crystal	space group	system	method	remark	result
HfO₂/Si(001)	-	Si atom (bonded to 3 Si at 2.32 to 2.35 Å and 1 Sb at 2.60 Å; bonded to the added Sb; 1.9 Å into the Si from the interface) at a Si dangling bond (backed by three Si) with Sb in place of the Si (charge 0; 0.3 Å into the Si from the interface) in a stack	PBEsol ΔSCF on HSE06 geometries	atoms' shifts narrowly missed their lab check; one small model of the interface; the frozen core made Si's shifts 12% too large in test molecules	binding-energy shift of the Si 2p photoemission line from its mean position in the defect-free Si interior -0.02 eV; Si 2p core-level shift in the initial-state approximation, relative to the average for atoms inside the silicon in the absence of the defect 0.01 eV; ΔBE(Si 2p), final-state term, w.r.t. mean line inside defect-free Si -0.03 eV
gaseous NH2Br	-	name: bromoamine	PBE0-D3(BJ)//ωB97X-D3(BJ)	-	VIE 9.89 eV
the gas-phase dissociative ionization e⁻ + WF5(OSiMe3) → WF5⁺ + OSiMe3 + 2 e⁻	-	-	ωB97M-V//ωB97X-D3(BJ)	not checked against measurements	thermochemical onset at 0 K 13.73 eV
the reaction PtF5* → PtF4* + F* on Si-terminated PtSi(011) (axes b < a < c)	-	-	r²SCAN+rVV10//rev-vdW-DF2	the same calculation in rev-vdW-DF2 missed its lab check; the path may rise further; only an estimate, as no saddle converged; further bonds break past the saddle	forward barrier Ea,fwd, referenced to the adsorbed reactant 0.05 eV
amorphous In-Zn oxide (In:Zn = 1:1)	-	O atom (bonded to 1 In and 3 Zn; to 1 In and 2 Zn without the defect; 3.71 Å from the defect) at interstitial H (charge -1; as H on metal; nearest metals Zn at 1.6 Å, In at 1.9 Å, Zn at 2.4 Å, Zn at 2.7 Å and In at 2.8 Å)	HSE06 on r²SCAN geometries	such values missed their lab check; a learned potential made the glass; usually not the lowest form at this charge	¹⁷O quadrupole coupling C_Q (eQV_zz/h) 3.39 MHz
thermal ALD of RhAl on Al/Rh-terminated RhAl(110) from Rh(acac)(CO)2, then Al(N(CH3)2)3, then H2	-	doses: 10 Pa for 2 s then 100 Pa for 10 s then 100 Pa for 10 s, with 5 s purges, acac: acetylacetonate	a mean-field microkinetic model on r²SCAN+rVV10//rev-vdW-DF2 (worse than guessing on published processes)	this model missed its lab check; the model has no sink for the precursor's carbon, so any that stays limits growth; saturation is unsure, as dense layers rebuild the surface; self-limited growth, with solid Al2O3 favoured; the cycles swing, perhaps falsely, and their mean is taken	net number of Al atoms deposited per unit area per cycle at 400 °C 7.3 atoms/nm²; net number of Rh atoms deposited per unit area per cycle at 400 °C 5.9 atoms/nm²
bare m-WO₃(001) surface	-	ordered monolayer of the alcohol C12H26O (R-OH → RO* + H*, R = dodecyl, H* on a surface anion), 1.84 molecules per nm², 1 per cell	BEEF-vdW on rev-vdW-DF2 geometries	this kind of calculation missed its lab check; such changes were mostly too negative; protons moved, so the layer isn't quite the equation's product	WF shift vs. uncoated substrate (flat-band vacuum-level step) -1.08 eV
amorphous In-Ga oxide (In:Ga = 1:1)	-	In atom (bonded to 5 O; 2.86 Å from the defect) at interstitial H (charge +1; as a hydroxyl; nearest metals Ga at 2.4 Å, In at 2.7 Å, Ga at 2.8 Å, In at 2.9 Å and In at 3.1 Å)	DFT (r2SCAN)	such values missed their lab check, which had only other elements; a learned potential made the glass; includes a lasting rearrangement of the glass	C_Q(¹¹⁵In) 310 MHz; asymmetry parameter η of the electric field gradient tensor 0.51
clean amorphous InGaZnO₄ surface	-	F atom (bonded to Ga of the surface; F-surface Ga 1.74 Å) of reacted XeF2 (split into Xe (on Zn) and 2 × F (on Ga)), coverage 0.86 per nm²	PBEsol ΔSCF on r²SCAN+rVV10 geometries	not checked against measurements; one small patch, and a learned potential made the glass; other products may be lower	F 1s core-electron binding energy shift (ΔCEBE) relative to F bound to Xe in an isolated XeF₂ molecule -1.28 eV
SnBr₃ + Cl⁻ channel of DEA to gaseous SnClBr₃	-	-	ωB97M-V//ωB97X-D3(BJ)	not checked against measurements	thermochemical onset at 0 K -0.10 eV
NiAl	Pm3̄m, No. 221	Cl replacing Ni (Cl_Ni)	RPBE	not checked against measurements	defect formation energy relative to the lowest-energy Cl site at the Ni-rich limit where a native defect becomes spontaneous 0.66 eV; defect formation energy relative to the lowest-energy Cl site at the Al-rich limit where a native defect becomes spontaneous 0.00 eV; ΔEf relative to the most stable Cl site (midpoint chemical potentials) 0.00 eV
gas-phase dissociative ionization e⁻ + PH2Me → PH2 + CH3⁺ + 2 e⁻	-	-	r²SCAN-D4//ωB97X-D3(BJ)	not checked against measurements	thermochemical onset at 0 K 12.90 eV
CoSi	P213	free-standing 1.08 nm diameter [100] nanowire, 38 atoms per repeat, as Co19Si19, 300 K, current along the wire	RPBE on rescaled r²SCAN geometries	not checked against measurements; functionals differ widely on its moments	ballistic conductance 3.41 G₀; G_ballistic/A 0.280 ×10¹⁵ S/m²; conductance per unit cross section relative to bulk in the ballistic limit 3.72; fraction of bulk conductivity at the same constant scattering time 2.62; percentage of ballistic conductance carried by majority-spin electrons 59 %
the reaction hfac* + N2H4* → Hhfac* + NH2NH* on Ru(0001)	-	Hhfac: hexafluoroacetylacetone (enol), hfac: hexafluoroacetylacetonate	harmonic transition-state theory on RPBE//rev-vdW-DF2	-	log10 of the reverse reaction rate per site in s⁻¹ at unit coverages and 300 °C 8.5
CoSi₂(111) slab with one Hf atom substituted at the Co site 0.7 Å below its Si-terminated surface	-	-	rev-vdW-DF2	this method missed its lab check on pure metals; the thin clean slab is slightly more stable with its upper planes slid	substitution energy of Hf for Co relative to solid Hf and ferromagnetic bulk Co 1.04 eV
amorphous multicomponent oxide with In, Ga and Zn cations in a mole ratio of 2:2:1	-	O atom (bonded to 3 In and 1 Ga; 3.67 Å from the defect) at interstitial H (charge -1; as a hydroxyl; nearest metals Zn at 2.4 Å, Zn at 2.5 Å, In at 2.8 Å, In at 2.9 Å and In at 2.9 Å)	HSE06 on r²SCAN geometries	such values missed their lab check; a learned potential made the glass; metals trap two of the electrons, and in HSE06 such forms are almost never as stable as charge +1; includes a lasting rearrangement of the glass	¹⁷O quadrupole coupling C_Q (eQV_zz/h) -2.03 MHz
CH₂OH on the Si-terminated C49-TiSi₂(021) surface (a < c < b)	-	-	rev-vdW-DF2	this method missed its lab check	formation energy relative to CH₄(g), H₂O(g) and H₂(g) 0.47 eV
gaseous C7H9 (SMILES CC1=CC=[C]CC1)	-	-	ωB97M-V//ωB97X-D3(BJ)	not checked against measurements; a ground state's spin is unsure	IE_ad 7.34 eV
Ta_Al defect 2.4 Å below the Al(111) surface	-	-	rev-vdW-DF2	-	vertical position of Ta above the clean surface's outermost atoms -2.37 Å; Ta offset from the lattice site 0.02 Å; distance between Ta and the closest Al atom 2.83 Å; Ta Bader charge -0.54 e; largest atomic displacement in the host lattice 0.12 Å
reaction H₂O + SiF₂(OH)₂ → HF + SiF(OH)₃ in aqueous solution	-	undissociated molecules at 1 mol/L in pure water, no explicit solvent	DLPNO-CCSD(T)/CBS//B3LYP-D4 plus ωB97M-V/SMD solvation	checked against only a few measurements; the continuum hydrates HF too weakly	ΔG of reaction (25 °C) 30.2 kJ mol⁻¹
amorphous In-Zn-O with In:Zn = 2:1	-	In atom (neighbours O at 2.12, 2.14, 2.15, 2.32, 2.40 and 2.45 Å; nearest metal Zn at 2.94 Å; 4.39 Å from the defect) at an O vacancy (charge +1; the missing O was bonded to 3 In; nearest metals In at 2.0 Å, In at 2.1 Å, In at 2.9 Å, In at 3.2 Å and In at 3.7 Å)	DFT (r2SCAN)	not checked against measurements; a learned potential made the glass; it may ionize in a larger cell; this method's Ga and In couplings were 30 to 70% too small in two measured radicals; the isotropic part lacks core polarization; this form is never the stable one in HSE06	isotropic hyperfine parameter a for In-115 145 MHz; principal value of A(¹¹⁵In) with the smallest magnitude 144 MHz; principal ¹¹⁵In hyperfine coupling constant of intermediate magnitude 144 MHz; ¹¹⁵In hyperfine interaction along the principal axis of strongest coupling 147 MHz
C	Fd3̄m, No. 227	B-vacancy complex (V_C–B_C), charge 0, spin 1/2, about Cs symmetry, nucleus: C with 4 C at 1.54 to 1.56 Å, 2.44 Å from the atom with the most spin, mean of 2 alike, the higher in isotropic coupling's size of 2 such	hybrid DFT (HSE06)	may be spin-contaminated	isotropic ¹³C hyperfine coupling constant 24.7 MHz; ¹³C anisotropic hyperfine parameter b (A∥ = a + 2b) 3.84 MHz; Voronoi spin population of the atom 0.029 electrons; integrated s spin density inside the atomic PAW sphere 0.004 electrons; p contribution to the site's PAW-sphere spin magnetisation 0.019 electrons
a-HfO₂ between two TiN(001) contacts (5.2 extra O/nm²)	-	Ti atom (bonded to 1 H at 1.78 Å and 6 N at 2.05 to 2.18 Å; bonded to the added H; 2.2 Å into the electrode from the electrode's outer plane) at interstitial H (3.2 Å into the electrode from the electrode's outer plane) in a stack	PBEsol ΔSCF on r²SCAN geometries	atoms' shifts narrowly missed their lab check; one small model of the interface; the stack has a lower, rebuilt form	Ti 2p chemical shift relative to the same atom in the absence of the defect -0.06 eV; initial-state Ti 2p binding energy shift relative to the same atom in the defect-free structure -0.04 eV; final-state term of ΔEB(Ti 2p) relative to the same atom in the defect-free model -0.02 eV
adsorbed CF₃COOH on CH₃-terminated amorphous SiO₂, with 4.1 CH₃ per nm² bonded to surface Si	-	coverage 0.69 per nm², intact	r²SCAN+rVV10	not checked against measurements; one small patch, and a learned potential made the glass	E_slab+ads − E_slab − E_ads,free -0.72 eV
dissociation of adsorbed AlHF into AlF* and H* on Al-terminated Al₃Ti(110)	-	-	optB88-vdW//rev-vdW-DF2	this method puts whole depositions too far uphill	reaction energy at infinite separation of the adsorbed species 0.20 eV
acac_ad + H₂O_ad → Hacac_ad + OH_ad on the (111) surface of Ir	-	Hacac: acetylacetone (enol), acac: acetylacetonate	RPBE//rev-vdW-DF2	the top lies below the separated reactants or products	energy barrier measured from the isolated adsorbed reactants 0.34 eV
parallel bilayer of ZrS2 on GaSe in AbbA AbC stacking	-	sites lettered from the bottom, anions in capitals, strained to a common lattice	DFT (LDA)	not checked against measurements	E_rel vs. AbbA BcA stacking 61.84 meV per unit cell; interlayer distance between facing atomic planes 3.517 Å; electrostatic potential offset between vacuum plateaus (top minus bottom) -261.1 mV
amorphous In-Ga-Zn oxide (In:Ga:Zn = 3:2:1)	-	O atom (bonded to 3 In and 1 Ga at 2.00 to 2.23 Å), defect-free, quenched sample 2	LAK on r²SCAN geometries	such values missed their lab check; a learned potential made the glass	¹⁷O quadrupole coupling C_Q (eQV_zz/h) -2.16 MHz
the reaction Hf(NH)I2* → Hf(NH)I* + I* on Hf/N-terminated HfN(100)	-	-	harmonic transition-state theory on rev-vdW-DF2	this method missed its lab check on barriers; the program warned about an electronic state	log10 of the rate constant of the forward reaction in s⁻¹ at 200 °C 9.6; log10 of the rate constant of the forward reaction in s⁻¹ at 300 °C 10.1; log10 of the rate constant of the forward reaction in s⁻¹ at 400 °C 10.5; log10 of the reverse reaction rate per site in s⁻¹ at unit coverages and 300 °C 9.6
amorphous multicomponent oxide with In, Ga and Zn cations in a mole ratio of 1:2:1	-	O atom (bonded to 2 In and 1 Ga at 1.89 to 2.18 Å), defect-free, quenched sample 2	DFT (r2SCAN)	such values missed their lab check; a learned potential made the glass	¹⁷O quadrupole coupling C_Q (eQV_zz/h) 6.13 MHz; asymmetry parameter η of the electric field gradient tensor 0.69
Hf₀.₅Zr₀.₅O₂ in the tetragonal P42/nmc phase with 9.38% germanium substitution on the cation sublattice	-	stress-free, one quasi-random Zr15Hf14Ge3O64 cell	DFT (r2SCAN)	not checked against measurements; the tetragonal cell is distorted, and is tetragonal only on average	average ion-clamped dielectric constant ε∞ 4.80
gas-phase reaction GeMe(NMe2)3 → Ge(NMe2)3 + Me	-	-	r²SCAN-D4//PBE0-D3(BJ)	-	ΔH_diss(298 K) of the bond 277.4 kJ mol⁻¹